{"formula": "BaRh2In", "sg": "P63/mmc", "case": "(10-10) surface, 12.0 Å film", "xc": "HISS", "remark": "doubtful", "work function φ [eV]": 2.85}
{"formula": "La3Ni2Ge2", "sg": "Immm, #71", "case": "(100) slab, d_slab = 10.6 Å", "xc": "BEEF-vdW", "work function φ [eV]": 3.33}